Formula	Symmetry	Method	Mean atomic volume [Å3/atom]
orthorhombic intermetallic YAu₂In₂	Pmmn	r2SCAN meta-GGA	23
NdGdCu2O2S2	P4mm	r2SCAN meta-GGA	16
rhombohedral yttrium scandium selenide (YScSe₃)	R3c	r2SCAN+rVV10	26
hexagonal intermetallic Y₃RhAu₂In₃	P6̄2m	r2SCAN meta-GGA	22
orthorhombic copper zinc selenide (CuZnSe₂)	Pmn2₁	r2SCAN meta-GGA	21
hexagonal intermetallic Mg₃RhIr₂Sn₃	P6̄2m	r2SCAN meta-GGA	18
monoclinic BaPdO(AsO₄)	C2/c	r2SCAN meta-GGA	15
tetragonal cesium iridium arsenide (CsIr₂As₂)	I4/mmm	r2SCAN meta-GGA	24
orthorhombic strontium nickel silicide (SrNi₂Si₂)	Fddd	r2SCAN meta-GGA	17
Hf3Rh4Ge2Si2	Immm	r2SCAN meta-GGA	16
orthorhombic LaCe₂Pd₄Ge₂Si₂	Immm	r2SCAN meta-GGA	20
SnTaNbO6	Cm	r2SCAN meta-GGA	15